Calculated properties

| Compound | Space group | System | Theory | Result |
|---|---|---|---|---|
| TaRuPb2O6 | P4/mmm, no. 123 | under biaxial strain of +2% in the (110) plane | r2SCAN+rVV10 | density of states within about 0.2 eV of the Fermi level 0.212 states/eV per atom; spin polarisation near the Fermi level -93.74 %; largest spin moment on one atom 0.775 μB |
| Sn3Sc2N4 | P-3m1, no. 164 | - | rSCAN | density of states within about 0.2 eV of the Fermi level 0.116 states/eV per atom |
| tetragonal Cr2B | - | under biaxial strain of -2% in the (001) plane | MS-PBEl | density of states within about 0.2 eV of the Fermi level 0.709 states/eV per atom; energy relative to the unstrained cell 13.74 meV/atom; mean in-plane stress, positive in tension -12.19 GPa |
| MoV4Ti | F-43m, no. 216 | - | r²SCAN | density of states within about 0.2 eV of the Fermi level 1.668 states/eV per atom |
| WC-type NbN | - | strained +3% in shear between [11-20] and [1-100] | LDA | density of states within about 0.2 eV of the Fermi level 0.117 states/eV per atom; energy relative to the unstrained cell 5.811 meV/atom; shear stress 5.988 GPa |
| Co2PtSc | P4/mmm, no. 123 | - | AM05 | density of states within about 0.2 eV of the Fermi level 1.205 states/eV per atom; mean Fermi velocity 2.087 10⁵ m/s; spin polarisation near the Fermi level -89.49 %; largest spin moment on one atom 1.506 μB |
| In2Al2SbAs3 | Cmmm | - | GGA-PBEsol | density of states within about 0.2 eV of the Fermi level 0.473 states/eV per atom |
| Cu3Se2 | R32 | - | OFR2 | density of states within about 0.2 eV of the Fermi level 0.889 states/eV per atom |